Calculated properties

[LAK on r2SCAN geometries] a-InGaZnO4 model prepared by cooling at 3 K/ps, O atom (bonded to 1 Ga and 3 Zn at 1.84 to 2.10 Å), non-defective cell, melt-quench realization 3 (remark: such values missed their lab check; a learned potential made the glass): C_Q (e²qQ/h) of ¹⁷O = -2.65 MHz